{"formula": "Ti4O5", "sg": "I4/m", "xc": "r2SCAN+U", "calculated bandgap [eV]": 0.57}
{"formula": "CuZn2GaTe4", "sg": "Pmn21", "xc": "HSE06 hybrid DFT", "calculated smallest valence-to-conduction band separation at the same k-point [eV]": 1.75}
{"formula": "rhombohedral Sc-V-Re compound Sc2VRe3", "sg": "No. 166", "xc": "r2SCAN meta-GGA", "atomic volume [Å^3/atom]": 16.9}
{"formula": "orthorhombic calcium neodymium osmium silicide (CaNd2Os3Si9)", "sg": "No. 65", "xc": "r2SCAN meta-GGA", "atomic volume [Å^3/atom]": 18.9}
{"formula": "hexagonal iron tin boride (Fe6Sn2B)", "sg": "No. 189", "case": "(10-10) surface plane", "xc": "r2SCAN meta-GGA", "work function [eV]": 4.45}
{"formula": "K2Cu2HfTe4", "sg": "P42/mcm", "xc": "r2SCAN meta-GGA", "magnetic moment per atom [μ_B/atom]": 0.00}
{"formula": "orthorhombic sodium orthotitanate (Na4TiO4)", "sg": "No. 63", "case": "(221) surface plane", "xc": "r2SCAN meta-GGA", "surface formation energy [J m⁻²]": 0.63}
{"formula": "triclinic B25C6N25", "sg": "No. 1", "xc": "the study of doping limits (r2SCAN+rVV10, against HSE06's band edges)", "p-type doping limit above the VBM [eV]": -1.05, "n-type Fermi-level pinning position below the conduction band edge [eV]": -0.64, "larger of the doping-limit offsets EC − E_lim(n) and E_lim(p) − EV [eV]": -0.64}
{"formula": "cubic Hf2SiN4", "sg": "No. 227", "case": "(311) surface plane", "xc": "DFT (PBEsol)", "surface formation energy [J m⁻²]": 1.52}
{"formula": "monoclinic lanthanum gold iodide (LaAuI2)", "sg": "No. 12", "case": "(201) surface plane", "xc": "r2SCAN+rVV10", "remark": "perhaps lowered by a distortion", "surface formation energy [J m⁻²]": 0.23}
{"formula": "hexagonal Ni4As3P2", "sg": "No. 187", "case": "(10-11) surface plane, non-spin-polarized", "xc": "r2SCAN meta-GGA", "surface formation energy [J m⁻²]": 0.90}
{"formula": "trigonal sodium lithium antimonide (Na2Li7Sb3)", "sg": "No. 164", "xc": "optB86b-vdW", "magnetic moment per atom [μ_B/atom]": 0.00}
{"formula": "cubic calcium cadmium oxide (CaCdO2)", "sg": "No. 227", "xc": "r2SCAN+rVV10", "magnetic moment per atom [μ_B/atom]": 0.00}
{"formula": "monoclinic calcium scandium oxide (CaSc4O6)", "sg": "No. 12", "xc": "r2SCAN meta-GGA", "ΔHf [eV/atom]": -3.48}
{"formula": "matlockite-type lead bromide fluoride", "xc": "r2SCAN+rVV10", "ΔHf [eV/atom]": -1.88}
{"formula": "orthorhombic Be2GaPN4", "sg": "No. 31", "case": "Be_i", "xc": "the study of a defect (r2SCAN, against HSE06's band edges)", "ΔEf of the defect at midgap under optimal growth conditions for its formation [eV]": 4.80, "formation energy of the interstitial with the Fermi level at midgap, referenced to the pure element [eV]": 3.60}
{"formula": "hexagonal MnPtGa", "sg": "P63/mmc", "case": "(10-12) surface", "xc": "r2SCAN meta-GGA", "surface formation energy [J m⁻²]": 1.33}
{"formula": "monoclinic sodium tantalum tungsten selenide (Na13Ta3W2Se20)", "sg": "No. 9", "case": "(10-1) surface plane", "xc": "r2SCAN+rVV10", "surface formation energy [J m⁻²]": 0.28}
{"formula": "orthorhombic nickel copper telluride (Ni5Cu8Te2)", "sg": "No. 38", "xc": "r2SCAN meta-GGA", "ρ_calc [g/cm3]": 8.94, "energy above the convex hull of competing phases [meV per atom]": 38, "cohesive energy (E_coh) [eV/atom]": 3.94, "Fermi-level density of states [per eV per atom]": 0.50}
{"formula": "triclinic magnesium aluminum oxide (Mg3Al4O9)", "sg": "No. 2", "xc": "HSE06 hybrid DFT", "magnetic moment per atom [μ_B/atom]": 0.00}
{"formula": "tetragonal sodium copper aluminum telluride (NaCuAl2Te4)", "sg": "No. 82", "case": "(101) surface plane", "xc": "r2SCAN+rVV10", "surface formation energy [J m⁻²]": 0.37}
{"formula": "monoclinic platinum titanium oxide (PtTi5O12)", "sg": "No. 13", "case": "(110) surface plane", "xc": "PET-MAD, on structures that it relaxed and DFT didn't", "remark": "on (110), O next to Pt, H to O", "MLIP activation barrier Ea for dissociation of adsorbed H2O at MLIP-optimized geometries [eV]": 0.20, "energy of the H2O dissociation transition state, optimised and evaluated with a machine-learned interatomic potential [eV]": -1.72, "H2O dissociation final-state energy EFS (adjacent fragments, ML potential energies and geometries) [eV]": -1.74}
{"formula": "orthorhombic Ga4AsPS3", "sg": "No. 29", "case": "(100) surface plane", "xc": "r2SCAN+rVV10", "IP [eV]": 6.15}
{"formula": "rhombohedral sodium bismuth hafnium oxide (NaBiHf2O6)", "sg": "No. 146", "xc": "derived from HSE06, and from the study of self-trapping (r2SCAN, with the carrier's self-interaction removed), with any spin-orbit correction", "calculated separation of the self-trapped hole level from the CBM (any SOC correction included in the gap) [eV]": 2.49}
{"formula": "trigonal Cs-Ag compound Cs2Ag", "sg": "No. 164", "xc": "r2SCAN+rVV10", "remark": "the magnetic order is undecided", "site magnetic moment (max.) [Bohr magnetons]": 0.03, "μ0M [T]": 0.03, "absolute value of the spin polarization at EF [%]": 3}
{"formula": "monoclinic FeAl5B3As8O32(AsO4)", "sg": "No. 5", "xc": "r2SCAN+U", "calculated smallest valence-to-conduction band separation at the same k-point [eV]": 3.37, "calculated band gap with SOC [eV]": 3.31}
{"formula": "hexagonal gadolinium yttrium indium oxide (GdY2In3O9)", "sg": "No. 185", "xc": "r2SCAN meta-GGA", "remark": "the magnetic order is undecided", "magnetic moment per atom [μ_B/atom]": 0.47}
{"formula": "tetragonal barium bismuth scandium oxide (Ba20Bi3Sc8O28)", "sg": "No. 123", "xc": "r2SCAN meta-GGA", "bulk modulus B0 [GPa]": 71}
{"formula": "ZnBeS2", "sg": "R3m", "xc": "r2SCAN meta-GGA", "magnetic moment per atom [μ_B/atom]": 0.00}
{"formula": "orthorhombic titanium rhenium silicide (TiRe4Si)", "sg": "No. 65", "xc": "r2SCAN meta-GGA", "ΔHf [eV/atom]": -0.39}
{"formula": "orthorhombic francium palladium selenide (Fr2Pd3Se4)", "sg": "No. 69", "case": "neutral Vac_Se", "xc": "r2SCAN meta-GGA", "M_tot(with vacancy) − M_tot(pristine) [Bohr magnetons]": 0.00}
{"formula": "titanium(IV) oxide(B)", "sg": "No. 12", "xc": "the study of doping limits (r2SCAN, against HSE06's band edges)", "p-type doping limit above the VBM [eV]": 1.77, "n-type Fermi-level pinning position below the conduction band edge [eV]": -0.58}